marcasite-type RuSb2 [Pnnm], +2% biaxial strain in the (001) plane by DFT-r2SCAN -> distance from ruthenium to the furthest atom in its first coordination sphere 2.695 Å, out-of-plane strain ε_⊥ for the (001) orientation -0.966 %
orthorhombic O3 Ru1 Sr1 [Imma], +1.5% biaxial strain in the (001) plane by DFT-PBE -> distance from ruthenium to the furthest atom in its first coordination sphere 2.031 Å, out-of-plane strain ε_⊥ for the (001) orientation -1.272 %
orthorhombic Ir1 O4 Ru1 [Cmmm], -2.25% biaxial strain in the (100) plane by DFT-r2SCAN -> distance from ruthenium to the furthest atom in its first coordination sphere 1.952 Å, out-of-plane strain ε_⊥ for the (100) orientation 1.320 %
RuNbO4 [Cmmm], +1.2% uniaxial strain along [100] by DFT (LDA) -> distance from ruthenium to the furthest atom in its first coordination sphere 1.986 Å, strain averaged over the two transverse directions -0.258 %
orthorhombic Co7 Ru1 [Amm2] by DFT-PBE -> distance from ruthenium to the furthest atom in its first coordination sphere 2.569 Å
orthorhombic Ru1 Se2 [Pnnm], -2.4% uniaxial strain along [010] by DFT-PBEsol -> distance from ruthenium to the furthest atom in its first coordination sphere 2.453 Å, strain averaged over the two transverse directions 0.528 %
orthorhombic Nb1 O8 Ru3 [Cmmm] by DFT-PBE -> distance from ruthenium to the furthest atom in its first coordination sphere 2.032 Å
Ru3Pt [Imm2], +0.75% biaxial strain in the (001) plane by DFT-r2SCAN -> distance from ruthenium to the furthest atom in its first coordination sphere 2.749 Å, out-of-plane strain ε_⊥ for the (001) orientation -0.536 %
Ru3Ni [Pmmm], at 5 GPa by DFT-PBEsol -> distance from ruthenium to the furthest atom in its first coordination sphere 2.659 Å, relative volume variation -1.517 %
GdLaRu4Si4 [Cmmm], +0.5% biaxial strain in the (010) plane by DFT-PBEsol -> distance from ruthenium to the furthest atom in its first coordination sphere 2.379 Å, out-of-plane strain ε_⊥ for the (010) orientation -0.426 %
orthorhombic Ir1 Ru3 [Imm2], -0.8% biaxial strain in the (100) plane by DFT-PBEsol -> distance from ruthenium to the furthest atom in its first coordination sphere 2.713 Å, out-of-plane strain ε_⊥ for the (100) orientation 0.523 %
Nb2WRuO8 [Cmm2], -1% biaxial strain in the (001) plane by DFT-PBE -> distance from ruthenium to the furthest atom in its first coordination sphere 2.076 Å, out-of-plane strain ε_⊥ for the (001) orientation 0.921 %